Calculated properties

formula  symmetry  functional  result
Zr2In2N  R-3m, No. 166  MACE-MPA-0 (machine-learned potential)  C44 31.21 GPa; Poisson's ratio (Hill) 0.317; polycrystalline longitudinal sound velocity 4.808 km/s; polycrystalline shear wave velocity 2.487 km/s; Debye temperature derived from elastic moduli 308.7 K
WTi4C5  P-6m2, No. 187  hybrid DFT (HSE06)  density of states within about 0.2 eV of the Fermi energy 0.278 states/eV per atom